Formula	System	Functional	Shortest Mo-N bond distance [Å]	Longest Mo–N bond length [Å]	Δz above the uppermost heavy atom of the adsorbate-free surface [Å]
bare Cu(111)	Mo atom (bonded to 4 N) of intact adsorbed Mo(NtBu)2(NMe2)2, coverage 0.67 per nm²	r2SCAN+rVV10	1.75	2.07	2.7